LAK on r²SCAN geometries predicts that an O atom (bonded to 3 In; 3.79 Å from the defect) at interstitial H (charge -1; as H on metal; nearest metals In at 1.8 Å, In at 2.0 Å, In at 2.9 Å, In at 3.1 Å and In at 3.1 Å) in non-crystalline In2O3 (remark: such values missed their lab check; a learned potential made the glass; usually not the lowest form at this charge; includes a lasting rearrangement of the glass) has a ¹⁷O quadrupolar coupling constant C_Q of -3.20 MHz.
HSE06 on r²SCAN geometries predicts that an O atom (bonded to 2 In and 2 Zn; 3.81 Å from the defect) at interstitial H (charge +1; as a hydroxyl; nearest metals Ga at 2.3 Å, Ga at 2.6 Å, In at 2.8 Å, Zn at 2.9 Å and In at 3.0 Å) in a-InGaZnO4 obtained at a quenching rate of 3 K ps⁻¹ (remark: such values missed their lab check; a learned potential made the glass; includes a lasting rearrangement of the glass) has a ¹⁷O quadrupolar coupling constant C_Q of -2.49 MHz.
r²SCAN with semicore states gives an O atom (bonded to 2 In and 1 Zn at 2.01 to 2.06 Å) in In-Ga-Zn oxide (amorphous, 2:1:2 metal atomic ratio) (pristine structure from quench run 6) (remark: such values missed their lab check; a learned potential made the glass) a ¹⁷O quadrupolar coupling constant C_Q of 3.72 MHz.
DFT-r2SCAN predicts that an O atom (bonded to 3 In; 3.83 Å from the defect) at an O vacancy holding one H (charge -1; as H on metal; the missing O was bonded to 2 In and 2 Zn; nearest metals Zn at 1.7 Å, In at 2.2 Å, Zn at 2.3 Å, In at 2.6 Å and Zn at 3.7 Å) in In-Ga-Zn oxide (amorphous, 3:1:1 metal atomic ratio) (remark: such values missed their lab check; a learned potential made the glass; it may ionize in a larger cell; metals trap two of the electrons, and in HSE06 such forms are almost never as stable as charge +1) has a ¹⁷O quadrupolar coupling constant C_Q of 5.39 MHz and an EFG tensor asymmetry of 0.44.
DFT-r2SCAN gives an O atom (bonded to 1 Ga and 2 Zn; 2.60 Å from the defect) at interstitial H (charge -1; as a hydroxyl; nearest metals Zn at 2.2 Å, Zn at 2.5 Å, Ga at 2.7 Å, Ga at 2.8 Å and Ga at 3.0 Å) in gallium zinc oxide (amorphous, 1 Ga per 1 Zn) (remark: such values missed their lab check; a learned potential made the glass; metals trap two of the electrons) a ¹⁷O quadrupolar coupling constant C_Q of 4.16 MHz and an EFG tensor asymmetry of 0.54.
HSE06 on r²SCAN geometries gives an O atom (neighbours Zn at 1.90 Å (which has 4 O), Zn at 1.94 Å (5 O), In at 2.23 Å (5 O); 2.6 Å from the defect) at interstitial H (charge -1; as H on metal; nearest metals Zn at 1.6 Å, In at 2.0 Å, Zn at 2.7 Å, Zn at 2.8 Å and Zn at 3.1 Å) in In-Ga-Zn oxide (amorphous, 4:2:3 metal atomic ratio) (remark: such values missed their lab check; a learned potential made the glass; usually not the lowest form at this charge; includes a lasting rearrangement of the glass; the sign means little, as η is near 1) a ¹⁷O quadrupolar coupling constant C_Q of 2.45 MHz and an EFG tensor asymmetry of 0.95.
DFT-r2SCAN gives an O atom (bonded to 3 In and 1 Ga; 2.55 Å from the defect) at an O vacancy holding one H (charge -1; as H on metal; the missing O was bonded to 2 In and 1 Ga; nearest metals Ga at 1.9 Å, In at 2.2 Å, In at 2.3 Å, In at 3.0 Å and In at 3.6 Å) in indium gallium oxide (amorphous, 2 In per 1 Ga) (remark: such values missed their lab check; a learned potential made the glass; it may ionize in a larger cell; metals trap two of the electrons, and in HSE06 such forms are almost never as stable as charge +1; includes a lasting rearrangement of the glass) a ¹⁷O quadrupolar coupling constant C_Q of 1.69 MHz and an EFG tensor asymmetry of 0.65.
LAK on r²SCAN geometries predicts that an O atom (bonded to 2 Ga and 1 Zn; to 3 Ga without the defect; 4.00 Å from the defect) at an O vacancy (charge 0; the missing O was bonded to 1 In, 1 Ga and 1 Zn; nearest metals In at 2.3 Å, Zn at 2.3 Å, Ga at 2.6 Å, Ga at 2.6 Å and Zn at 3.2 Å) in amorphous In-Ga-Zn oxide (In:Ga:Zn = 1:4:1) (remark: such values missed their lab check; a learned potential made the glass; it may ionize in a larger cell; includes a lasting rearrangement of the glass) has a ¹⁷O quadrupolar coupling constant C_Q of 5.00 MHz.
HSE06 on r²SCAN geometries predicts that an O atom (bonded to 3 In and 1 Zn; 3.08 Å from the defect) at an O vacancy (charge 0; the missing O was bonded to 3 In; nearest metals In at 2.1 Å, In at 2.2 Å, In at 2.8 Å, In at 3.6 Å and In at 3.6 Å) in In-Ga-Zn oxide (amorphous, 10:1:1 metal atomic ratio) (remark: such values missed their lab check; a learned potential made the glass; it may ionize in a larger cell; includes a lasting rearrangement of the glass) has a ¹⁷O quadrupolar coupling constant C_Q of -2.74 MHz.
DFT-r2SCAN predicts that an O atom (of a hydroxyl; neighbours Ga at 1.89 Å (which has 4 O), Ga at 1.94 Å (4 O); H at 0.968 Å; 0.97 Å from the defect) at interstitial H (charge +1; as a hydroxyl; nearest metals Ga at 2.5 Å, Ga at 2.6 Å, Ga at 3.1 Å, Ga at 3.4 Å and Ga at 3.5 Å) in gallium zinc oxide (amorphous, 5 Ga per 1 Zn) (remark: such values missed their lab check; a learned potential made the glass) has a ¹⁷O quadrupolar coupling constant C_Q of 8.29 MHz and an EFG tensor asymmetry of 0.62.
r²SCAN with semicore states gives an O atom (bonded to 2 In and 1 Ga at 1.85 to 2.16 Å) in In-Ga-Zn oxide (amorphous, 1:3:2 metal atomic ratio) (pristine structure from quench run 8) (remark: such values missed their lab check; a learned potential made the glass) a ¹⁷O quadrupolar coupling constant C_Q of 4.87 MHz.
DFT-r2SCAN predicts that an O atom (bonded to 1 In and 2 Ga; 3.49 Å from the defect) at two interstitial H from a split H2 (charge 0; as one H on metal and a hydroxyl; the metals nearest to either H are Zn at 1.6 Å, Zn at 2.5 Å, In at 2.6 Å, In at 2.6 Å and In at 2.8 Å) in In-Ga-Zn oxide (amorphous, 1:1:2 metal atomic ratio) (remark: such values missed their lab check; a learned potential made the glass) has a ¹⁷O quadrupolar coupling constant C_Q of 6.35 MHz and an EFG tensor asymmetry of 0.11.
DFT-r2SCAN predicts that an O atom (bonded to 1 In, 1 Ga and 1 Zn; 3.28 Å from the defect) at an O vacancy with one H 3.9 Å away (charge -1; as H on metal; the missing O was bonded to 1 In, 2 Ga and 1 Zn; the metals nearest to the vacant site are Ga at 1.8 Å, In at 2.0 Å, In at 2.2 Å, Zn at 2.5 Å and In at 3.2 Å) in In-Ga-Zn oxide (amorphous, 1:2:1 metal atomic ratio) (remark: such values missed their lab check; a learned potential made the glass; the structure isn't a minimum in HSE06; metals trap two of the electrons, and in HSE06 such forms are almost never as stable as charge +1) has a ¹⁷O quadrupolar coupling constant C_Q of 4.95 MHz and an EFG tensor asymmetry of 0.47.
DFT-r2SCAN gives an O atom (bonded to 3 Ga and 1 Zn; 2.90 Å from the defect) at an O vacancy holding two H (charge +2; as one H on metal and a hydroxyl; the missing O was bonded to 2 Ga and 1 Zn; nearest metals Ga at 1.7 Å, Zn at 2.0 Å, Ga at 2.5 Å, Zn at 2.9 Å and Ga at 3.1 Å) in amorphous Ga-Zn oxide (Ga:Zn = 2:1) (remark: such values missed their lab check; a learned potential made the glass; includes a lasting rearrangement of the glass) a ¹⁷O quadrupolar coupling constant C_Q of -3.62 MHz and an EFG tensor asymmetry of 0.75.
LAK on r²SCAN geometries gives an O atom (bonded to 4 In; to 3 In and 1 Zn without the defect; 3.12 Å from the defect) at interstitial H (charge -1; as H on metal; nearest metals Zn at 1.7 Å, In at 1.9 Å, In at 2.7 Å, In at 3.1 Å and In at 3.2 Å) in indium zinc oxide (amorphous, 2 In per 1 Zn) (remark: such values missed their lab check; a learned potential made the glass; usually not the lowest form at this charge) a ¹⁷O quadrupolar coupling constant C_Q of -2.53 MHz.
DFT-r2SCAN predicts that an O atom (bonded to 2 In and 1 Ga; 3.01 Å from the defect) at interstitial H (charge -1; as H on metal; nearest metals Ga at 1.5 Å, In at 2.0 Å, In at 2.8 Å, Ga at 3.1 Å and In at 3.5 Å) in indium gallium oxide (amorphous, 1 In per 1 Ga) (remark: such values missed their lab check; a learned potential made the glass; usually not the lowest form at this charge) has a ¹⁷O quadrupolar coupling constant C_Q of 5.46 MHz and an EFG tensor asymmetry of 0.34.
HSE06 on r²SCAN geometries gives an O atom (bonded to 4 Zn; 2.92 Å from the defect) at an O vacancy holding two H (charge +2; as one H on metal and a hydroxyl; the missing O was bonded to 2 Ga and 1 Zn; nearest metals Ga at 1.8 Å, Ga at 1.9 Å, Zn at 2.6 Å, Zn at 3.2 Å and Ga at 3.4 Å) in amorphous In-Ga-Zn oxide (In:Ga:Zn = 1:3:6) (remark: such values missed their lab check; a learned potential made the glass; the sign means little, as η is near 1) a ¹⁷O quadrupolar coupling constant C_Q of 2.34 MHz.
LAK on r²SCAN geometries gives an O atom (bonded to 1 In, 1 Ga and 1 Zn; 3.93 Å from the defect) at interstitial H (charge -1; as H on metal; nearest metals Zn at 1.7 Å, In at 1.9 Å, Zn at 2.6 Å, In at 3.2 Å and In at 3.3 Å) in In-Ga-Zn oxide (amorphous, 5:1:3 metal atomic ratio) (remark: such values missed their lab check; a learned potential made the glass; usually not the lowest form at this charge; includes a lasting rearrangement of the glass) a ¹⁷O quadrupolar coupling constant C_Q of 4.07 MHz.
LAK on r²SCAN geometries gives an O atom (bonded to 1 In, 1 Ga and 2 Zn at 1.87 to 2.11 Å) in In-Ga-Zn oxide (amorphous, 2:3:1 metal atomic ratio) (pristine structure from quench run 6) (remark: such values missed their lab check; a learned potential made the glass) a ¹⁷O quadrupolar coupling constant C_Q of -2.55 MHz.
LAK on r²SCAN geometries predicts that an O atom (bonded to 1 In, 1 Ga and 2 Zn; 3.04 Å from the defect) at interstitial H (charge +1; as a hydroxyl; nearest metals Zn at 2.3 Å, Ga at 2.4 Å, Zn at 2.5 Å, Ga at 2.6 Å and Zn at 3.1 Å) in amorphous In-Ga-Zn oxide (In:Ga:Zn = 1:1:4) (remark: such values missed their lab check; a learned potential made the glass; includes a lasting rearrangement of the glass) has a ¹⁷O quadrupolar coupling constant C_Q of 1.84 MHz.
HSE06 on r²SCAN geometries predicts that an O atom (bonded to 3 In and 1 Zn; 2.58 Å from the defect) at an O vacancy with one H 2.5 Å away (charge -1; as H on metal; the missing O was bonded to 3 In; the metals nearest to the vacant site are In at 1.9 Å, In at 2.2 Å, In at 2.4 Å, In at 2.5 Å and Ga at 3.6 Å) in amorphous In-Ga-Zn oxide (In:Ga:Zn = 5:1:6) (remark: such values missed their lab check; a learned potential made the glass; it may ionize in a larger cell; metals trap two of the electrons, and in HSE06 such forms are almost never as stable as charge +1; includes a lasting rearrangement of the glass) has a ¹⁷O quadrupolar coupling constant C_Q of 2.36 MHz.
LAK on r²SCAN geometries predicts that an O atom (bonded to 2 Ga and 1 Zn; 3.73 Å from the defect) at an O vacancy holding one H (charge -1; as H on metal; the missing O was bonded to 1 Ga and 3 Zn; nearest metals Ga at 1.7 Å, Zn at 1.9 Å, Zn at 2.1 Å, Zn at 2.3 Å and Ga at 3.5 Å) in gallium zinc oxide (amorphous, 1 Ga per 2 Zn) (remark: such values missed their lab check; a learned potential made the glass; metals trap two of the electrons, and in HSE06 such forms are almost never as stable as charge +1) has a ¹⁷O quadrupolar coupling constant C_Q of 5.61 MHz.
HSE06 on r²SCAN geometries gives an O atom (bonded to 4 In; 3.45 Å from the defect) at an O vacancy with one H 4.1 Å away (charge -1; as H on metal; the missing O was bonded to 2 In and 2 Zn; the metals nearest to the vacant site are Zn at 1.6 Å, In at 1.8 Å, In at 2.5 Å, In at 3.1 Å and Zn at 3.3 Å) in indium zinc oxide (amorphous, 1 In per 1 Zn) (remark: such values missed their lab check; a learned potential made the glass; metals trap two of the electrons, and in HSE06 such forms are almost never as stable as charge +1) a ¹⁷O quadrupolar coupling constant C_Q of -3.21 MHz.
LAK on r²SCAN geometries gives an O atom (bonded to 1 In and 3 Zn; 3.09 Å from the defect) at interstitial H (charge +1; as a hydroxyl; nearest metals Zn at 2.3 Å, In at 2.7 Å, Zn at 2.8 Å, In at 2.9 Å and Zn at 3.0 Å) in indium zinc oxide (amorphous, 1 In per 2 Zn) (remark: such values missed their lab check; a learned potential made the glass; includes a lasting rearrangement of the glass) a ¹⁷O quadrupolar coupling constant C_Q of -2.26 MHz.
LAK on r²SCAN geometries predicts that an O atom (bonded to 3 In and 1 Zn at 2.02 to 2.44 Å) in indium zinc oxide (amorphous, 5 In per 1 Zn) (pristine structure from quench run 7) (remark: such values missed their lab check; a learned potential made the glass; the sign means little, as η is near 1) has a ¹⁷O quadrupolar coupling constant C_Q of -2.79 MHz.
HSE06 on r²SCAN geometries gives an O atom (bonded to 1 In and 3 Zn; 3.15 Å from the defect) at interstitial H (charge +1; as a hydroxyl; nearest metals Zn at 2.3 Å, Zn at 2.4 Å, In at 2.7 Å, Zn at 2.9 Å and Zn at 3.2 Å) in indium zinc oxide (amorphous, 1 In per 3 Zn) (remark: such values missed their lab check; a learned potential made the glass; includes a lasting rearrangement of the glass) a ¹⁷O quadrupolar coupling constant C_Q of 2.16 MHz.
r²SCAN with semicore states predicts that an O atom (bonded to 1 In and 2 Ga at 1.81 to 2.12 Å) in amorphous In-Ga oxide (In:Ga = 1:5) (defect-free, quenched sample 7) (remark: such values missed their lab check; a learned potential made the glass) has a ¹⁷O quadrupolar coupling constant C_Q of 5.08 MHz.
LAK on r²SCAN geometries gives an O atom (bonded to 1 In and 3 Zn; 2.53 Å from the defect) at an O vacancy (charge 0; the missing O was bonded to 2 In and 2 Zn; nearest metals Zn at 1.4 Å, In at 1.8 Å, Zn at 1.9 Å, In at 2.5 Å and In at 3.5 Å) in In-Ga-Zn oxide (amorphous, 2:1:3 metal atomic ratio) (remark: such values missed their lab check; a learned potential made the glass) a ¹⁷O quadrupolar coupling constant C_Q of -1.24 MHz.
LAK on r²SCAN geometries gives an O atom (bonded to 3 In and 1 Zn at 1.94 to 2.20 Å) in In-Ga-Zn oxide (amorphous, 4:1:1 metal atomic ratio) (pristine structure from quench run 7) (remark: such values missed their lab check; a learned potential made the glass) a ¹⁷O quadrupolar coupling constant C_Q of -2.71 MHz.
DFT-r2SCAN predicts that an O atom (bonded to 3 Ga; 3.12 Å from the defect) at an O vacancy with one H 3.4 Å away (charge +1; as H on metal; the missing O was bonded to 1 In and 3 Ga; the metals nearest to the vacant site are Ga at 1.8 Å, Ga at 2.0 Å, Ga at 2.2 Å, In at 2.7 Å and Ga at 3.3 Å) in indium gallium oxide (amorphous, 1 In per 2 Ga) (remark: such values missed their lab check; a learned potential made the glass) has a ¹⁷O quadrupolar coupling constant C_Q of 5.54 MHz and an EFG tensor asymmetry of 0.81.
HSE06 on r²SCAN geometries predicts that an O atom (bonded to 1 In and 2 Ga; 3.09 Å from the defect) at interstitial H (charge +1; as a hydroxyl; nearest metals Ga at 2.4 Å, Zn at 2.7 Å, In at 2.7 Å, Ga at 2.8 Å and In at 3.2 Å) in In-Ga-Zn oxide (amorphous, 3:2:1 metal atomic ratio) (remark: such values missed their lab check; a learned potential made the glass) has a ¹⁷O quadrupolar coupling constant C_Q of 5.73 MHz.
DFT-r2SCAN predicts that an O atom (bonded to 4 In; 3.82 Å from the defect) at interstitial H (charge -1; as a hydroxyl; nearest metals In at 2.5 Å, In at 2.5 Å, In at 2.6 Å, In at 2.8 Å and In at 3.2 Å) in indium gallium oxide (amorphous, 3 In per 1 Ga) (remark: such values missed their lab check; a learned potential made the glass; metals trap two of the electrons, and in HSE06 such forms are almost never as stable as charge +1; includes a lasting rearrangement of the glass) has a ¹⁷O quadrupolar coupling constant C_Q of -3.57 MHz and an EFG tensor asymmetry of 0.80.